First-principles data

- orthorhombic PtPdGeSi (space group Pmc2_1, No. 26): SevenNet-l3i5 (machine-learned potential) shear modulus (Hill average) 30.99 GPa, Young's modulus (Hill average) 86.56 GPa
- tetragonal Pd5Au3 (space group I4/mmm, No. 139): r²SCAN (remark: doubtful) density of states within about 0.4 eV of the Fermi level 0.810 states/eV per atom